antifluorite K2Se [Fm-3m] by PET-MAD-S 1.6+D3(BJ) (machine-learned potential) → lowest zone-center optical phonon frequency (negative if imaginary) 124.1 cm^-1
zincblende CdS [F-43m], +1% uniaxial strain along [001] by GGA-PBEsol (remark: doubtful) → εs 10.0; vs measured: unstrained CdS (P63mc): static permittivity 9.4 (low frequency)
Pb2ScBiO6 [P4/mmm] by WC (remark: doubtful: it includes the strain energy of another functional's geometry) → formation enthalpy -1.66 eV per atom
NbMoCr2N2 [P4mm] by GGA-PBE → mean atomic volume 11.0 Å³/atom
TiRuSi [Pnma] by TPSS → electronic density of states near the Fermi level (within about 0.4 eV) 0.566 states/eV per atom
Pr2CrC2 [Pnma] by GGA-PBE → cell parameter a 6.534 Å, lattice parameter b 5.359 Å, lattice parameter c 10.28 Å
orthorhombic NiSi [Pnma], -2.4% biaxial strain in the (001) plane by GGA-PBEsol → maximum distance from Ni to its first-shell neighbors 2.693 Å, perpendicular strain ε⊥ along the (001) normal 2.828 %
WRuO4 [Cmmm], +1% biaxial strain in the (010) plane by GGA-PBEsol → mean atomic volume 10.9 Å³/atom
Cu4SnN4 [P-43m] by GGA-PBEsol → formation enthalpy 0.70 eV per atom
ordered InTe0.5S0.5 [R-3m] by PET-OMat-S (machine-learned potential) → lowest zone-center optical phonon frequency (negative if imaginary) 15.62 cm^-1
CoIrGeSi [Pmn21] by GGA-PBEsol → electronic density of states near the Fermi level (within about 0.2 eV) 0.519 states/eV per atom
AlInGa2P3As [Ima2] by GGA-PBEsol → configurational energy (Pm ordering taken as zero) -5.722 meV/atom